First-principles data

| Crystal | Space group | Case | Method | Remark | Result | experimental value |
|---|---|---|---|---|---|---|
| omega-Ti | - | +0.75% strain applied along the [0001] axis | optB88-vdW | - | DOS within ~0.2 eV of EF 1.067 states/eV per atom; average band velocity magnitude at EF 2.258 10⁵ m/s; ΔE vs. the undeformed cell 0.603 meV atom⁻¹; uniaxial stress (tension positive) 1.625 GPa | - |
| fluorite-type CoSi2 | Fm-3m, #225 | biaxially strained by +3% in the (110) plane, cell otherwise fixed | PBEsol | - | DOS within ~0.2 eV of EF 0.375 states/eV per atom; average band velocity magnitude at EF 6.961 10⁵ m/s; polarization-averaged intraband plasma energy 6.181 eV; direction-averaged resistivity scaling figure of merit (ρ0λ) 9.542 10⁻¹⁶ Ω m²; ΔE vs. the undeformed cell 28.87 meV atom⁻¹; avg. in-plane stress (+ = tension) 11.38 GPa | unstrained CoSi2 (Fm-3m): plasma energy 5.8 eV (optical) |
| PtPd2 | P-3m1, #164 | - | SCAN | - | DOS within ~0.2 eV of EF 1.805 states/eV per atom; average band velocity magnitude at EF 3.190 10⁵ m/s | - |
| NbMoSe3Te | P3m1 | - | HSE06+D3(BJ) | - | DOS within ~0.2 eV of EF 0.367 states/eV per atom | - |
| SnGe | P-3m1 | at 4 GPa | r²SCAN | - | DOS within ~0.2 eV of EF 0.192 states/eV per atom; average band velocity magnitude at EF 4.846 10⁵ m/s; polarization-averaged intraband plasma energy 2.461 eV; in-plane Drude plasma frequency 2.715 eV; c-axis Drude plasma frequency 1.849 eV; direction-averaged resistivity scaling figure of merit (ρ0λ) 48.27 10⁻¹⁶ Ω m² | - |
| HfZrTi2As2 | I4mm, #107 | pressure: 5 GPa | LDA | - | DOS within ~0.2 eV of EF 0.495 states/eV per atom | - |
| Sr2Fe2OS2Cl2 | I4/mmm, #139 | - | TM | - | DOS within ~0.2 eV of EF 0.477 states/eV per atom; spin polarization around the Fermi energy -39.63 %; largest on-site spin moment 3.488 μB | - |
| L12 TaCo3 | Pm-3m | - | WC | - | DOS within ~0.2 eV of EF 0.952 states/eV per atom; average band velocity magnitude at EF 2.616 10⁵ m/s | - |
| Pt5In | P-62m | -0.8% biaxial strain in the (0001) plane | r²SCAN+SOC | - | DOS within ~0.2 eV of EF 0.870 states/eV per atom; ΔE vs. the undeformed cell 1.891 meV atom⁻¹; avg. in-plane stress (+ = tension) -2.436 GPa | - |
| WC-type NbN | - | +2.4% shear deformation between [11-20] and [0001] | optB88-vdW | - | DOS within ~0.2 eV of EF 0.130 states/eV per atom; ΔE vs. the undeformed cell 4.145 meV atom⁻¹; shear stress 4.970 GPa | - |
| Sn5C | I-4m2, #119 | - | optB88-vdW | - | DOS within ~0.2 eV of EF 0.337 states/eV per atom | - |
| Ag3UO4 | I4/mmm | - | PBEsol | doubtful | DOS within ~0.2 eV of EF 0.403 states/eV per atom; spin polarization around the Fermi energy 84.81 % | - |